DFT results

HSE06 on r2SCAN geometries run on amorphous Ga-Zn oxide (Ga:Zn = 5:1), Ga atom (bonded to 4 O; 3.26 Å from the defect) at interstitial H (charge -1; as a hydroxyl; nearest metals Ga at 2.3 Å, Ga at 2.4 Å, Ga at 2.6 Å, Zn at 2.7 Å and Ga at 3.1 Å) (remark: such values missed their lab check; a learned potential made the glass; metals trap two of the electrons) finished: quadrupole interaction constant C_Q of the ⁷¹Ga nucleus = 20.9 MHz
LAK on r2SCAN geometries run on amorphous In-Ga oxide (In:Ga = 1:5), Ga atom (bonded to 5 O; 3.53 Å from the defect) at interstitial H (charge -1; as H on metal; nearest metals Ga at 1.9 Å, In at 1.9 Å, Ga at 3.0 Å, Ga at 3.2 Å and Ga at 3.5 Å) (remark: such values missed their lab check; a learned potential made the glass; usually not the lowest form at this charge; the sign means little, as η is near 1) finished: quadrupole interaction constant C_Q of the ⁷¹Ga nucleus = -13.6 MHz
HSE06 on r2SCAN geometries run on a-In–Ga–Zn–O with cation ratio In:Ga:Zn = 1:4:1, Ga atom (with a share of the trapped electrons; neighbours O at 1.88, 1.95 and 1.95 Å; nearest metal In at 3.01 Å; 1.35 Å from the defect) at an O vacancy (charge 0; the missing O was bonded to 1 In and 2 Ga; nearest metals Ga at 1.3 Å, In at 1.9 Å, Ga at 2.0 Å, Zn at 3.3 Å and Ga at 3.4 Å) (remark: such values missed their lab check; a learned potential made the glass; the sign means little, as η is near 1) finished: quadrupole interaction constant C_Q of the ⁷¹Ga nucleus = -17.5 MHz, ηQ = 0.98
LAK on r2SCAN geometries run on amorphous In-Ga mixed oxide with a molar In-to-Ga ratio of 1:2, Ga atom (with a share of the trapped electrons; neighbours O at 1.85, 1.92 and 2.00 Å; nearest metal Ga at 2.46 Å; 3.93 Å from the defect) at interstitial H (charge -1; as a hydroxyl; nearest metals In at 2.5 Å, In at 2.5 Å, Ga at 2.5 Å, Ga at 2.6 Å and In at 2.6 Å) (remark: such values missed their lab check; a learned potential made the glass; metals trap two of the electrons, and in HSE06 such forms are almost never as stable as charge +1; the sign means little, as η is near 1) finished: quadrupole interaction constant C_Q of the ⁷¹Ga nucleus = -31.3 MHz, ηQ = 0.86
LAK on r2SCAN geometries run on amorphous Ga2O3, Ga atom (with a share of the trapped electrons; neighbours O at 1.83, 1.87 and 1.97 Å; nearest metal Ga at 2.52 Å; 1.8 Å from the defect) at an O vacancy (charge 0; the missing O was bonded to 3 Ga; nearest metals Ga at 1.4 Å, Ga at 1.8 Å, Ga at 2.2 Å, Ga at 2.8 Å and Ga at 3.0 Å) (remark: such values missed their lab check; a learned potential made the glass; the sign means little, as η is near 1) finished: quadrupole interaction constant C_Q of the ⁷¹Ga nucleus = -23.3 MHz, ηQ = 0.86
DFT (r2SCAN) run on amorphous Ga-Zn mixed oxide with a molar Ga-to-Zn ratio of 1:2, Ga atom (bonded to 4 O; 2.78 Å from the defect) at interstitial H (charge -1; as a hydroxyl; nearest metals Ga at 2.5 Å, Zn at 2.6 Å, Zn at 2.7 Å, Zn at 2.8 Å and Ga at 2.8 Å) (remark: such values missed their lab check; a learned potential made the glass; metals trap two of the electrons, and in HSE06 such forms are almost never as stable as charge +1; the sign means little, as η is near 1) finished: quadrupole interaction constant C_Q of the ⁷¹Ga nucleus = 18.4 MHz, ηQ = 0.93